Simulation summary

spinel MoNa₂O₄, (001) plane strained biaxially by +1%
functional: CHGNet 0.3.0 (machine-learned potential)
energy relative to the unstrained cell: 0.738 meV/atom
mean in-plane stress, positive in tension: 0.802 GPa

YScAl₂N₄ (yttrium scandium aluminum nitride) (Pmm2, no. 25), (001) plane strained biaxially by -3%
functional: SevenNet-l3i5 (machine-learned potential)
energy relative to the unstrained cell: 25.37 meV/atom
mean in-plane stress, positive in tension: -12.82 GPa

AgBP₂S₆, two-dimensional (2D) nanosheet, -0.75% equibiaxial in-plane strain
functional: MACE-MPA-0 (machine-learned potential)
energy relative to the unstrained cell: 0.805 meV/atom
mean in-plane stress, positive in tension: -0.523 N/m

anatase TiO₂, (100) plane strained biaxially by +3%
functional: r²SCAN
energy relative to the unstrained cell: 17.21 meV/atom
mean in-plane stress, positive in tension: 7.507 GPa

AlGaAsSb (Pmm2, no. 25), uniaxial [100] strain of -0.75%
functional: PBEsol
energy relative to the unstrained cell: 0.430 meV/atom
uniaxial stress, positive in tension: -0.692 GPa

MgCdZnO₃ (magnesium cadmium zinc oxide) (Imm2, no. 44), uniaxial [100] strain of +1.5%
functional: PBE
energy relative to the unstrained cell: 0.848 meV/atom
uniaxial stress, positive in tension: 1.373 GPa

Ca3SbN (Pm-3m), +2% uniaxial strain along [110], other dimensions held
functional: PW91
energy relative to the unstrained cell: 3.219 meV/atom
uniaxial stress, positive in tension: 2.353 GPa

InGaAl₂N₄ (indium gallium aluminum nitride) (P4̄2m, no. 111), (001) plane strained biaxially by -0.5%
functional: PET-OMAD-S (machine-learned potential)
energy relative to the unstrained cell: 0.402 meV/atom
mean in-plane stress, positive in tension: -1.128 GPa

Co-Cu compound CoCu₂ (I4/mmm, no. 139), sheared by +3.6% between the [001] and [100] axes
functional: PET-OMat-S (machine-learned potential)
energy relative to the unstrained cell: 4.089 meV/atom
shear stress: 3.165 GPa

GeSe, sheet, +1.5% biaxial strain in its plane
functional: LDA
energy relative to the unstrained cell: 2.189 meV/atom
mean in-plane stress, positive in tension: 0.616 N/m

Ge₂CO₂ (I4̄m2, no. 119), (001) plane strained biaxially by +1%
functional: SevenNet-l3i5+D3(BJ) (machine-learned potential)
remark: doubtful: it relaxed to a cell whose proportions differ from the given one's by over 8%
energy relative to the unstrained cell: 1.521 meV/atom
mean in-plane stress, positive in tension: 1.811 GPa

Ni₃TeO₆ (R3, no. 146), (0001) plane strained biaxially by +2%
functional: SevenNet-0 (machine-learned potential)
energy relative to the unstrained cell: 6.543 meV/atom
mean in-plane stress, positive in tension: 4.837 GPa